{"formula": "(10-10) SiGe surface", "sg": "R-3m, no. 166", "case": "6.9 Å film, hydrogen-capped", "xc": "DFT (PBEsol)", "E_vac − E_CBM [eV]": 3.4}
{"formula": "(111) c-Si surface", "case": "12.6 Å film, hydrogen-capped", "xc": "DFT (PBE)", "E_vac − E_CBM [eV]": 3.8}